| compound | symmetry | case | method | remark | result |
|---|---|---|---|---|---|
| ordered Ga0.25Al0.75P0.75Sb0.25 | Pmm2, orthorhombic | - | SG4 | - | E_form -0.30 eV atom⁻¹ |
| ordered InP0.6As0.2Sb0.2 | Cm, monoclinic | - | GFN1-xTB (tight binding) | - | mean atomic volume 28.2 Å3/atom |
| ScZrW4 | F-43m | -1.5% biaxial strain in the (111) plane | DFT (r2SCAN) | - | mean density of states in a window of roughly ±0.2 eV centred on E_F 0.649 states/eV per atom; ΔE vs. the undeformed cell 9.379 meV atom⁻¹; mean in-plane stress σ_∥ (positive = tensile) -5.592 GPa |
| TiZrW2Si2 | I4mm | - | DFT-PBEsol | without LO-TO splitting | highest phonon wavenumber at q = 0 (without LO–TO splitting) 396 cm⁻¹ |